Computed values

We ran DFT (r2SCAN) on Cu11P3 (Amm2, no. 38) and found that its real permittivity ε′ at 633 nm is -1.6 and its ε_2 at 633 nm is 21.
We ran DFT (r2SCAN) on Cs2KRhH6 (Fm-3m, no. 225) and found that its d_NN(Rh–H) is 1.68 Å, its d_NN(K–H) is 2.74 Å and its d_NN(Cs–H) is 3.17 Å.
When Ba2Zn2Sb2O (P6_3/mmc, no. 194) is calculated with r²SCAN+rVV10, the volume per atom is 26.1 Å^3/atom.
When Fe2HfSb (P63/mmc) is calculated with DFT (r2SCAN), the antimony electric field gradient (V_zz) is 5.76 ×10²¹ V/m², the electric field gradient asymmetry η at the antimony nucleus is 0.17, the Sb NQCC (absolute value) is 75.6 MHz and the highest zero-field quadrupole resonance frequency of the Sb nuclei is 22.5 MHz.
When BaCu2Al (P6_3/mmc, no. 194) is calculated with DFT (r2SCAN), the reflectivity at 450 nm is 39 %, the reflectivity at 550 nm is 62 %, the reflectivity at 633 nm is 68 % and the reflectivity at 650 nm is 68 %.
When La3Mg7Pt4 (C2/m, no. 12) is calculated with DFT (r2SCAN), the shear modulus G is 22.0 GPa, the E-modulus is 59.6 GPa, the Poisson's coefficient ν is 0.36, the density ρ is 7.28 g/cm^3, the B is 68.4 GPa and the universal anisotropy is 0.84.
We ran DFT (r2SCAN) on Ag4BiSb (F-43m, no. 216) and found that its n(Ag 4d) per atom summed over filled states is 9.9, its centre of gravity of the occupied Ag 4d states with respect to the Fermi energy is -4.76 eV, its n(Bi 6s) per atom summed over filled states is 2.0, its centre of gravity of the occupied Bi 6s states with respect to the Fermi energy is -10.98 eV, its n(Bi 6p) per atom summed over filled states is 3.3 and its centre of gravity of the occupied Bi 6p states with respect to the Fermi energy is -3.21 eV.
When SrCuScS3 (C2/m, no. 12) is calculated with r²SCAN shifted to the HSE06 gap, the computed absorption threshold measured from the band-gap energy is 0.96 eV, the direct absorption onset at α = 10 μm⁻¹ is 2.82 eV, the α_dir(589 nm) is 0.68 per μm and the ideal PCE at 0.5 μm absorber thickness (direct transitions only) is 12.0 %.
When YCuZnSi2 (I-4m2, no. 119) is calculated with DFT (r2SCAN), the bulk modulus is 110 GPa.
When Y2IrGa (P21/m) is calculated with DFT (r2SCAN), the bulk modulus is 87 GPa.
When Rb2TcBr5F (I4mm, no. 107) is calculated with r²SCAN+rVV10, the formation energy is -1.54 eV/atom.
When pyrite FeS2 is calculated with r²SCAN + spin-orbit coupling, the energy separation of the spin-split valence bands is 0.00 meV, the coefficient α of the SOC-induced valence-band spin splitting is 0.00 eV Å, the conduction-electron spin splitting is 0.00 meV and the coefficient α of the linear-in-k spin splitting in the conduction band is 0.00 eV Å.
When K2Mn(SeO4)2·2H2O (P-1, no. 2) is calculated with r²SCAN+U, the mean atoms-in-molecules (AIM) charge on K is 0.89 e, the mean atoms-in-molecules (AIM) charge on Mn is 1.62 e, the mean atoms-in-molecules (AIM) charge on H is 0.63 e, the mean atoms-in-molecules (AIM) charge on Se is 2.96 e and the mean atoms-in-molecules (AIM) charge on O is -1.19 e.
We ran r²SCAN+U on alpha-Pu2O3 and found that its energy above the hull (EAH) is 0.0 meV per atom and its density ρ is 10.53 g/cm^3. In the lab, it shows a density of 10.2 g/cm³ (bcc).
When Hf2N (I41/amd) is calculated with DFT (r2SCAN), the average Bader volume of Hf is 17.3 Å^3 and the average Bader volume of N is 12.0 Å^3.
We ran DFT (r2SCAN) on ordered Mg1.5Zn0.5IrSi (P3m1, no. 156) and found that its D(E_F) with spin-orbit interaction is 0.18 per eV per atom and its cohesive energy including spin-orbit coupling is 4.18 eV/atom.